formula; symmetry; case; theory; result
As3Ge2PZn2; C2; -; r2SCAN; "unit cell dimension a 12.38 Å; lattice parameter b 5.630 Å; c-axis length 5.610 Å"
BaBiHgRb; F-43m; neutral Hg-on-Ba antisite (Hg_Ba), 32-atom cell, from the pure elements; r2SCAN; formation energy 2.73 eV